Calculated properties

[hybrid DFT (HSE06)] O vacancy near the o-HfO2(100)/a-SiO2 interface, orthorhombic HfO2, 4.5 Å from interface 1, Hf CN = 3 (remark: one site in one model; a metastable level; this method missed its lab check; includes rebonding): vertical charge transition level (-1 → -2, at the charge--1 geometry) above the valence band edge of orthorhombic HfO2 = 6.19 eV, lattice relaxation energy following the vertical -1 → -2 transition = 1.01 eV, vertical charge transition level (-2 → -1, at the charge--2 geometry) above the valence band edge of orthorhombic HfO2 = 4.32 eV, lattice relaxation energy following the vertical -2 → -1 transition = 0.87 eV, mass-weighted atomic displacement on charge capture or emission, ΔQ (-1/-2) = 6.3 amu^½ Å